{"formula": "4H polytype of SiC (P6₃mc) in which tin occupies 0.781% of the carbon sites (3.8×10²⁰ dopants per cm³)", "case": "periodic array of neutral dopants, site beside 4 Si (hexagonal), at the undoped r2SCAN lattice, site symmetry 3m, no spin-orbit coupling", "xc": "TASK on r2SCAN geometries", "remark": "not checked against measurements; another form is close in energy, and other methods may prefer it", "dopant scattering potential for electrons (rms matrix element times cell volume, between states 1.18 Å⁻¹ apart and 0.00 eV from the band edge) [eV Å³]": 120}
{"formula": "P-doped 4H-SiC (P6₃mc, 1.0×10²¹ cm⁻³, 2.08% of C sites substituted)", "case": "periodic array of neutral dopants, site beside 4 Si (hexagonal), at the undoped r2SCAN lattice, site symmetry 3m, no spin-orbit coupling", "xc": "TASK on r2SCAN geometries", "remark": "not checked against measurements; another form is close in energy, and other methods may prefer it", "dopant scattering potential for electrons (rms matrix element times cell volume, between states 1.18 Å⁻¹ apart and 0.00 eV from the band edge) [eV Å³]": 54}
{"formula": "GaAs (F-43m) with Se on 3.12% of the As sites (6.9×10²⁰ cm⁻³)", "case": "periodic array of neutral dopants, at the undoped r2SCAN lattice, no spin-orbit coupling", "xc": "r2SCAN meta-GGA", "remark": "not checked against measurements", "dopant scattering potential for electrons (rms matrix element times cell volume, between states 0.96 Å⁻¹ apart and 0.42 eV from the band edge) [eV Å³]": 63}
{"formula": "Ge-doped 3C-SiC (F-43m) with 3.7% of the Si sites substituted (1.8×10²¹ cm⁻³)", "case": "periodic array of neutral dopants, at the undoped r2SCAN lattice, no spin-orbit coupling", "xc": "LAK on r2SCAN geometries", "remark": "not checked against measurements", "dopant scattering potential for electrons (rms matrix element times cell volume, between states 0.96 Å⁻¹ apart and 0.89 eV from the band edge) [eV Å³]": 4}